The (101̄2) facet of La₃Li₃Pd₂Ru (space group P6̄2m, no. 189) was studied in r2SCAN+rVV10, where its work function equals 2.8 eV. The (112̄3) facet of BF₇Pb₂ (space group R3̄m, no. 166) was studied in r2SCAN+rVV10, where its surface energy equals 0.1 J/m². AsPRuSi (space group Pnma, no. 62) was studied in r2SCAN, where its shear modulus equals 116 GPa and its Young's modulus equals 278 GPa. Al₂N₄Sn₃Ti₈ (space group Pm, no. 6) was studied in r2SCAN, where its volume equals 14 Å³ per atom. Within r2SCAN+rVV10, Bi₈PbTe₂₄Y₇ (space group R3m, no. 160) is found to have a net magnetic moment of 0.0 μB per atom. RbCa23BiZr3O32 (space group Cm) was studied in r2SCAN0, where its net magnetic moment equals 0.0 μB per atom. CuNa₂Si₅Sr₃YZn₄ (space group R3m, no. 160) was studied in r2SCAN+rVV10, where its mean surface energy of the equilibrium shape equals 0.48 J/m², its share of the equilibrium shape on its main form of face equals 71 %, its flatness of the equilibrium shape equals 4.58, its elongation of the equilibrium shape equals 1, its sphericity of the equilibrium shape equals 0.63 and its formation energy of a 5 nm particle equals -0.308 eV per atom. GdO₄Rb₂Y (space group P2/m, no. 10) was studied in HSE06, where its calculated least direct gap equals 4.99 eV and its calculated band gap with spin-orbit coupling equals 4.89 eV. Cl₆Na₂Zr (space group P4₂/mnm, no. 136) was studied in r2SCAN+rVV10, where its energy above competing phases equals 7 meV/atom. Within r2SCAN+rVV10, CsRbIn2Sb2Te2 (space group P-1) is found to have a density of 4.90 g/cm³ and a cohesive energy of 2.85 eV/atom. Within r2SCAN+D4, LiBiO2(OH)2 (space group P21/c) is found to have a shear modulus of 55 GPa and a Young's modulus of 136 GPa. Within r2SCAN, O₇Ti₂W (space group C2/m, no. 12) is found to have a volume of 13 Å³ per atom. The (110) facet of CuS₂ScSe₂Ti (space group P4₁22, no. 91) was studied in r2SCAN, where its surface energy equals 0.5 J/m². Within r2SCAN+U, MoO₁₀TiV₂ (space group P4, no. 75) (remark: the magnetic order is undecided) is found to have a net magnetic moment of 0.0 μB per atom. NiSiY (space group P6₃/mmc, no. 194) was studied in r2SCAN, where its net magnetic moment equals 0.0 μB per atom. Nb₇O₃₂SiV₈ (space group P1, no. 1) was studied in r2SCAN+U, where its formation energy equals -2.8 eV per atom. A neutral vacant oxygen site (Va_{O}) in Cu₃HfO₁₂Ta₃ (space group P2/c, no. 13) (O-rich) was studied in r2SCAN, where its formation energy equals 4.2 eV. Within r2SCAN, AlInO₃ (space group Pnma, no. 62) is found to have a calculated band gap of 3.4 eV. Within r2SCAN+U, betaII-Li₃O₄V is found to have a bulk modulus of 70 GPa. Within r2SCAN, Cl₂Na₂Nb₄O₅ (space group I4/mmm, no. 139) is found to have a bulk modulus of 86 GPa. Li2FeAlO4 (space group C2221) was studied in r2SCAN+U, where its largest atomic moment equals 3.80 μB, its magnetisation equals 0.00 T and its lead of parallel spins over the best other order equals -5 meV per magnetic atom. Within r2SCAN, Ba₂CeO₆Os (space group Fm3̄m, no. 225) is found to have a shear modulus of 60 GPa and a Young's modulus of 159 GPa. Within r2SCAN+U, FeGeK₂O₉Si₂ (space group P1̄, no. 2) is found to have a bulk modulus of 84 GPa. Within r2SCAN+rVV10, ordered Na₀.₅Li₀.₅NbTe₂ (space group C2/m, no. 12) is found to have a density of 6.20 g/cm³, an energy above competing phases of 39 meV/atom, a cohesive energy of 4.01 eV/atom and a states at Fermi level of 0.27 per eV per atom.